compound  system  method  remark  electronic reaction energy ΔE_r [eV]  free energy change of the reaction at 200 °C, 1 bar of each gas [eV]  free energy change of the reaction at 300 °C, 1 bar of each gas [eV]  free energy change of the reaction at 400 °C, 1 bar of each gas [eV]
reaction Ru(acac)3(g) + 19/2 O3(g) → Ru(s) + 9 CO2(g) + 6 CO(g) + 21/2 H2O(g)  acac: acetylacetonate  r2SCAN+rVV10//rev-vdW-DF2  this method missed its lab check, putting depositions too far uphill  -67.52  -78.28  -80.49  -82.66